Computed values

formula; symmetry; case; theory; remark; result
ZnTe; -; C replacing Te, charge -2, no free-carrier scattering; r2SCAN + T-matrix and Boltzmann transport; "this method missed its lab check on dopants that give free carriers; the defect's scattering is probably a little low"; "κ_ph (T = 300 K, n_def = 1 × 10¹⁷ cm⁻³) 18.1 W m⁻¹ K⁻¹; phonon heat conductivity for 1 × 10¹⁸ defects per cubic centimetre at 300 K 17.9 W m⁻¹ K⁻¹; lattice heat conductivity for 1 × 10¹⁹ defects per cubic centimeter at 300 K 16.9 W m⁻¹ K⁻¹; k_ph (300 K, defect conc. 1e20 cm⁻³) 11.9 W m⁻¹ K⁻¹; κ_lat(300 K) at a defect concentration of 1×10²¹ cm⁻³ 4.67 W m⁻¹ K⁻¹"
Si; -; substitutional Te, neutral, 1e20 defects/cm³; PBEsol (partly with r2SCAN force constants) + T-matrix and Boltzmann transport; "the same calculation in r2SCAN missed its lab check; rough, as its electronic state depends on the k-points; sensitive to a small gap between the defect's levels"; "LTC at 300 K with the defect modelled solely by its mass difference ΔM 62.5 W m⁻¹ K⁻¹; LTC at 300 K with the defect modelled solely by changes in interatomic force constants 67.9 W m⁻¹ K⁻¹"
zincblende BAs; -; interstitial W atom, neutral, 1e20 defects/cm³; r2SCAN + T-matrix and Boltzmann transport; "this method missed its lab check; rough, as a distortion around the defect is nearly unstable"; "lattice contribution to thermal conductivity at 300 K including boundary scattering with L_b = 20 nm 13.0 W m⁻¹ K⁻¹; lattice contribution to thermal conductivity at 300 K including boundary scattering with L_b = 100 nm 23.7 W m⁻¹ K⁻¹; lattice contribution to thermal conductivity at 300 K including boundary scattering with L_b = 1000 nm 34.8 W m⁻¹ K⁻¹"
4H-SiC; P6₃mc, hexagonal; Al replacing C, 4H polytype, hexagonal (h) C site, charge +3, 2 unpaired electrons, Al relaxed off the site, like an interstitial beside a vacancy, no free-carrier scattering, 1e20 defects/cm³, averaged over directions; HSE06 (partly with r2SCAN force constants) + T-matrix and Boltzmann transport; "the same calculation in r2SCAN missed its lab check on dopants that give free carriers; the defect's scattering is probably a little low; leaves out scattering by the defect's spin or reorientation; from a small supercell, whose images affect the defect strongly"; "lattice contribution to thermal conductivity at 300 K including boundary scattering with L_b = 20 nm 21.8 W m⁻¹ K⁻¹; lattice contribution to thermal conductivity at 300 K including boundary scattering with L_b = 100 nm 41.4 W m⁻¹ K⁻¹; lattice contribution to thermal conductivity at 300 K including boundary scattering with L_b = 1000 nm 70.8 W m⁻¹ K⁻¹"
ZnSe; -; P replacing Se, charge -1, no free-carrier scattering, 1e20 defects/cm³; HSE06 (partly with r2SCAN force constants) + T-matrix and Boltzmann transport; "the same calculation in r2SCAN missed its lab check on dopants that give free carriers; the defect's scattering is probably a little low"; "lattice contribution to thermal conductivity at 300 K including boundary scattering with L_b = 20 nm 3.81 W m⁻¹ K⁻¹; lattice contribution to thermal conductivity at 300 K including boundary scattering with L_b = 100 nm 7.41 W m⁻¹ K⁻¹; lattice contribution to thermal conductivity at 300 K including boundary scattering with L_b = 1000 nm 12.2 W m⁻¹ K⁻¹"
zincblende Ge₀.₅Si₀.₅; F-43m, cubic; Au replacing Si, ordered model, charge +1, no free-carrier scattering; HSE06 (partly with r2SCAN force constants) + T-matrix and Boltzmann transport; "the same calculation in r2SCAN missed its lab check on dopants that give free carriers; rough, as its electronic state depends on the k-points; the real, disordered material conducts heat much less well; rough, as an atom is too loosely held to be harmonic; the force constants are rough"; "κ_ph (T = 300 K, n_def = 1 × 10¹⁷ cm⁻³) 125 W m⁻¹ K⁻¹; phonon heat conductivity for 1 × 10¹⁸ defects per cubic centimetre at 300 K 101 W m⁻¹ K⁻¹; lattice heat conductivity for 1 × 10¹⁹ defects per cubic centimeter at 300 K 58.3 W m⁻¹ K⁻¹; k_ph (300 K, defect conc. 1e20 cm⁻³) 17.0 W m⁻¹ K⁻¹"
ZnInGaO₄; R3m, rhombohedral; Cr replacing Ga, ordered model, charge +1, 2 unpaired electrons, no free-carrier scattering, 1e20 defects/cm³; r2SCAN + T-matrix and Boltzmann transport; "this method missed its lab check on dopants that give free carriers; the defect's scattering is probably a little low; leaves out scattering by the defect's spin or reorientation; the real, disordered material conducts heat much less well"; lattice thermal conductivity along the c axis at 300 K 16.9 W m⁻¹ K⁻¹
wurtzite ZnO; P63mc; K on Zn's site, charge -1, no free-carrier scattering, 1e20 defects/cm³, averaged over directions; PBEsol (partly with r2SCAN force constants) + T-matrix and Boltzmann transport; "the same calculation in r2SCAN missed its lab check on dopants that give free carriers; the defect's scattering is probably a little low"; LTC at 300 K with the defect modelled solely by changes in interatomic force constants 27.9 W m⁻¹ K⁻¹
bixbyite In₂O₃; -; interstitial Ni atom, charge +4, no free-carrier scattering, 1e20 defects/cm³; r2SCAN + T-matrix and Boltzmann transport; "this method missed its lab check on dopants that give free carriers; the defect's scattering is probably a little low"; lattice thermal conductivity at 300 K with defect scattering from force-constant changes only (defect mass neglected) 7.93 W m⁻¹ K⁻¹
baddeleyite-type HfO₂; -; N replacing O, threefold O site, charge +4, 1 unpaired electron, N relaxed off the site, like an interstitial beside a vacancy, no free-carrier scattering, 1e20 defects/cm³, averaged over directions; HSE06 (partly with r2SCAN force constants) + T-matrix and Boltzmann transport; "the same calculation in r2SCAN missed its lab check on dopants that give free carriers; the defect's scattering is probably a little low; leaves out scattering by the defect's spin or reorientation; the host's anharmonic force constants fit less well than usual"; "lattice contribution to thermal conductivity at 300 K including boundary scattering with L_b = 20 nm 4.22 W m⁻¹ K⁻¹; lattice contribution to thermal conductivity at 300 K including boundary scattering with L_b = 100 nm 6.10 W m⁻¹ K⁻¹; lattice contribution to thermal conductivity at 300 K including boundary scattering with L_b = 1000 nm 8.36 W m⁻¹ K⁻¹"
alpha-Al₂O₃; -; Fe replacing Al, charge +1, 2 unpaired electrons, no free-carrier scattering, averaged over directions; HSE06 (partly with r2SCAN force constants) + T-matrix and Boltzmann transport; "the same calculation in r2SCAN missed its lab check on dopants that give free carriers; the defect's scattering is probably a little low; leaves out scattering by the defect's spin or reorientation; the change in the bonds probably reaches beyond the atoms calculated"; "κ_ph (T = 300 K, n_def = 1 × 10¹⁷ cm⁻³) 37.3 W m⁻¹ K⁻¹; phonon heat conductivity for 1 × 10¹⁸ defects per cubic centimetre at 300 K 37.3 W m⁻¹ K⁻¹; lattice heat conductivity for 1 × 10¹⁹ defects per cubic centimeter at 300 K 36.8 W m⁻¹ K⁻¹; k_ph (300 K, defect conc. 1e20 cm⁻³) 33.0 W m⁻¹ K⁻¹; κ_lat(300 K) at a defect concentration of 1×10²¹ cm⁻³ 20.7 W m⁻¹ K⁻¹"
GaN; -; Ni replacing Ga, charge -1, 2 unpaired electrons, no free-carrier scattering, averaged over directions; PBEsol (partly with r2SCAN force constants) + T-matrix and Boltzmann transport; "the same calculation in r2SCAN missed its lab check on dopants that give free carriers; the defect's scattering is probably a little low; leaves out scattering by the defect's spin or reorientation; from a small supercell, whose images affect the defect strongly; sensitive to a small gap between the defect's levels"; "κ_ph (T = 300 K, n_def = 1 × 10¹⁷ cm⁻³) 224 W m⁻¹ K⁻¹; phonon heat conductivity for 1 × 10¹⁸ defects per cubic centimetre at 300 K 221 W m⁻¹ K⁻¹; lattice heat conductivity for 1 × 10¹⁹ defects per cubic centimeter at 300 K 194 W m⁻¹ K⁻¹; k_ph (300 K, defect conc. 1e20 cm⁻³) 108 W m⁻¹ K⁻¹; κ_lat(300 K) at a defect concentration of 1×10²¹ cm⁻³ 35.3 W m⁻¹ K⁻¹"